crystal, symmetry, case, functional, remark, volume per atom [Å³ per atom]
hexagonal Ta₅NbN₆, "P6̄2m, hexagonal", -, r2SCAN, -, 11
orthorhombic MnFeAl, "Fmm2, orthorhombic", -, rev-vdW-DF2, -, 11
In4Al2PSb5, P3m1, -3% biaxial strain in the (0001) plane, PET-OMat-S (machine-learned potential), -, 31
MgTaAu2, Pmmm, -, HSE03+SOC, -, 17
tetragonal HfRhPtZn, "I4̄m2, tetragonal", -, HSE06, -, 16
CrReNi8, P4/m, -, MACE-MPA-0 (machine-learned potential), -, 11
spinel MgIn₂Se₄, -, -, AM05, -, 26
CrB-type ZrPd, -, -, PBEsol, -, 18
rhombohedral B₂NP, "R3m, rhombohedral", -, PBEsol, -, 9
rhombohedral CsRb₂PF₆, "R3, rhombohedral", -, mBEEF, -, 21
trigonal W₂CrSe₄Te₂, "P3m1, trigonal", -1.2% uniaxial strain along [0001], r2SCAN+rVV10, not the ground state; doubtful, 22
rhombohedral RbMgH₃, "R3̄m, rhombohedral", -, PET-OMAD-S+D3(BJ) (machine-learned potential), -, 14
tetragonal Hf₂PdCu, "P4/mmm, tetragonal", -, PBEsol, -, 17
monoclinic Nb₂Ni, "C2/m, monoclinic", -, r2SCAN+rVV10, -, 15
TaNbRu2, P4/mmm, -, rSCAN, -, 16
MnCo2Ni2, C2/m, -, r2SCAN, doubtful, 11
tetragonal MgAgZn₂, "I4/mmm, tetragonal", -, PET-MAD-S 1.6 (machine-learned potential), -, 16
cubic V₇Ru, "Im3̄m, cubic", -, r2SCAN-L, -, 13
hexagonal Y₃CuGa₂Al₃, "P6̄2m, hexagonal", -, PBEsol, -, 19
tetragonal YScInN₃, "I4mm, tetragonal", +0.8% biaxial strain in the (001) plane, r2SCAN, -, 13
orthorhombic CaY₂O₄, "Cmcm, orthorhombic", -, PBEsol, -, 14
rhombohedral V₂GaC, "R3m, rhombohedral", -, LAK, -, 12
cubic MgScRuCu, "F4̄3m, cubic", -, BEEF-vdW, -, 16
InGaAl2N4, R3m, -2.4% biaxial strain in the (0001) plane, PET-OMAD-S (machine-learned potential), -, 11
monoclinic AuAg₄Sn, "C2/m, monoclinic", -, BEEF-vdW, -, 20
monoclinic Ti₂TaNbCu₈, "C2/m, monoclinic", +1% biaxial strain in the (010) plane, r2SCAN, -, 13
AlInN2, Pmn21, -, r2SCAN, -, 13
La4NiPt3Si4, C2, at 1.5 GPa, vdW-DF3-opt2, -, 21
orthorhombic PtAsTe, "Pmn2₁, orthorhombic", -, r2SCAN+SOC, -, 22
Ba4Pt2ZnCuSb4, Imm2, -, PET-OMat-S (machine-learned potential), -, 31
HfCuAl, Immm, -, PET-OMAD-S (machine-learned potential), -, 16
MgAu6In, P-6m2, -, r2SCAN+rVV10, -, 18